Simulation summary

HSE06+D3(BJ) predicts that MoWVSnS8 (space group Cm) (remark: doubtful: it includes the strain energy of another functional's geometry) has a mixing energy relative to W2VSnS8 and Mo2VSnS8 in the Imm2 structure of -1.556 meV/atom.